Calculated properties

| formula | system | functional | remark | result |
|---|---|---|---|---|
| amorphous HfO₂ with 6.7 OH/nm² | bis(ethylbenzene)molybdenum adsorbed, simulation cell cross-section 1.19 nm² | r2SCAN+rVV10 | crowded by its periodic images; one patch of a glass that a learned potential made | shortest distance from the molecule's H to the surface's Hf 2.88 Å; net Bader charge of the adsorbed molecule 0.03 e |
| TiN (100), bare | bis(ethylcyclopentadienyl)ruthenium adsorbed on a full inhibitor layer of ethanethiol (bound by EtSH → C2H5S* + ½ H2; 5.0 per nm²), less one molecule per cell,, simulation cell cross-section 1.78 nm² | transition-state theory on rev-vdW-DF2//r2SCAN+rVV10 | not checked against measurements; with estimated vibrations | Arrhenius activation energy of molecular desorption (250 °C) 0.74 eV; log10 of the rate constant of molecular desorption in s⁻¹ (150 °C) 9.5; log10 of the rate constant of molecular desorption in s⁻¹ (250 °C) 11.2; log10 of the rate constant of molecular desorption in s⁻¹ (350 °C) 12.3 |
| W(110) with a (2×1) overlayer of 0.5 ML O in threefold hollow sites | reaction Mo(CO)6 → Mo(CO)5* + CO*, simulation cell cross-section 1.13 nm² | r2SCAN+rVV10 | not checked against measurements | reaction energy (from the separated reactants to the adsorbed products, with the surface annealed) -1.41 eV |
| amorphous SiO₂ with 4.1 OH/nm² | reaction O-H* + Ru(acac)3 → O-Ru(acac)2* + Hacac (Ru(acac)3 = tris(acetylacetonato)ruthenium) at a full inhibitor layer of acetic acid (bound by AcOH + OH* → C2H3O2* + H2O; 3.4 per nm²), less one molecule per cell,, lateral cell area 1.45 nm², under 10 Pa of gas | transition-state theory on HSE06-D3(BJ)//r2SCAN+rVV10 | not checked against measurements; crowded by its periodic images; from a constrained structure, not a true saddle; one patch of a glass that a learned potential made; the slab has a lower form; the top may be a constrained point on the way into the layer; with estimated vibrations | log10 of the rate constant of the reaction from the adsorbed state in s⁻¹ (250 °C) -5.7 |